Simulation summary

Crystal & Case & Method & Remark & Energy of the heaped or upright form less the flat-lying form [eV] \\
\hline
6-atom Ru cluster on the Ag(111) surface & without surface reaction & GGA-PBEsol & the same calculation in r2SCAN+rVV10 missed its lab check; the program warned about an electronic state & -0.84 \\
5-atom Re cluster on the W(110) surface & without surface reaction & RPBE & the same calculation in r2SCAN+rVV10 missed its lab check & 1.07 \\
cluster of 3 Rh atoms on graphene & without surface reaction & rev-vdW-DF2 & the same calculation in r2SCAN+rVV10 missed its lab check & 0.25 \\
2-atom Ag cluster on θ-TaN(0001) terminated by one monolayer of NH in the next N positions & without surface reaction & GGA-PBEsol & the same calculation in r2SCAN+rVV10 missed its lab check; an idealized termination & -0.30 \\
Rh_6/ML-MoTe$_2$ (ML = monolayer) & without surface reaction & HSE06+D3(BJ)//r2SCAN+rVV10 & the same calculation in r2SCAN+rVV10 missed its lab check; rests on an intact structure that is metastable against reacting with the surface; the flat form isn't level & -0.32 \\
Ta_3/ML-WS$_2$ (ML = monolayer) & without surface reaction & rev-vdW-DF2 & the same calculation in r2SCAN+rVV10 missed its lab check; rests on an intact structure that is metastable against reacting with the surface & 1.07 \\
a 4-atom Au cluster on Ta(110) & unreacted with the surface & r2SCAN+rVV10 & this method missed its lab check & 1.63 \\
Mn_6 cluster on low-cristobalite SiO$_2$(101) with 4.9 single silanol groups per square nanometre & without surface reaction & r2SCAN+rVV10 & this method missed its lab check; may include a change of the surface itself; a much lower form may have been missed; rests on an intact structure that is metastable against reacting with the surface; the flat form may be barely stable, or a saddle; its magnetic state differs between methods; the flat form isn't level & -2.60 \\
a 3-atom Au cluster on bare TaC(100) & unreacted with the surface & GGA-PBEsol & the same calculation in r2SCAN+rVV10 missed its lab check & 0.30 \\
Mo_6 cluster on the bare WC(0001) surface with W as the outermost layer & without surface reaction & GGA-PBEsol & the same calculation in r2SCAN+rVV10 missed its lab check; a larger cell may hold a lower, longer shape & 0.69 \\
3-atom Ag cluster on the Ir(111) surface & without surface reaction & r2SCAN+rVV10 & this method missed its lab check & 1.28 \\
titanium cluster (n = 6) on a bare MgO(100) substrate & without surface reaction & HSE06+D3(BJ)//r2SCAN+rVV10 & the same calculation in r2SCAN+rVV10 missed its lab check & -0.60 \\
a 3-atom Mo cluster on β-Si3N4(10-10) with 4.5 NH2 and 4.5 NH per nm² & unreacted with the surface & rev-vdW-DF2 & the same calculation in r2SCAN+rVV10 missed its lab check; may include a change of the surface itself; rests on an intact structure that is metastable against reacting with the surface; the program warned about an electronic state; the flat form isn't level & -0.55 \\
a 5-atom Mo cluster on bare Si(100), with buckled dimers (p(2×2)) & unreacted with the surface & GGA-PBEsol & the same calculation in r2SCAN+rVV10 missed its lab check; an atom lies within the surface; rests on an intact structure that is metastable against reacting with the surface; the flat form isn't level & -0.37 \\
Co_6/ML-MoSe$_2$ (ML = monolayer) & without surface reaction & r2SCAN+rVV10 & this method missed its lab check; the flat form isn't level & -0.75 \\
5-atom Mo cluster on the Ti(0001) surface & without surface reaction & r2SCAN+rVV10 & this method missed its lab check; the slab's magnetism may be an artefact & 0.76 \\
Ir_6 on TiN(111) whose next N layer is fully replaced by NH & without surface reaction & r2SCAN+rVV10 & this method missed its lab check; a lower flat form between the capping groups may have been missed; a larger cell may hold a lower, longer shape; an idealized termination & -1.92 \\
a 3-atom Ni cluster on monolayer MoS2 & unreacted with the surface & GGA-PBEsol & the same calculation in r2SCAN+rVV10 missed its lab check & 1.67 \\
4-atom Au cluster on the Cu(111) surface & without surface reaction & GGA-PBEsol & the same calculation in r2SCAN+rVV10 missed its lab check; a larger cell may hold a lower, longer shape & 0.72 \\
a 6-atom Mo cluster on Rh(111) & unreacted with the surface & RPBE & the same calculation in r2SCAN+rVV10 missed its lab check & 0.61 \\
a 5-atom Au cluster on monolayer 1T-HfS2 & unreacted with the surface & GGA-PBEsol & the same calculation in r2SCAN+rVV10 missed its lab check; the flat form isn't level & -0.56 \\
a 6-atom Pt cluster on bare wurtzite ZnO(10-10) & unreacted with the surface & rev-vdW-DF2 & the same calculation in r2SCAN+rVV10 missed its lab check; rests on an intact structure that is metastable against reacting with the surface & -0.56 \\
Ag_n (n = 3) on O-precovered Ru(0001) (¼ ML O in hcp hollows, 2×2 periodicity) & without surface reaction & r2SCAN+rVV10 & this method missed its lab check; the slab's magnetism may be an artefact & 0.94 \\
a 3-atom Cu cluster on bare NiAl(110) & unreacted with the surface & r2SCAN+rVV10 & this method missed its lab check & 1.13 \\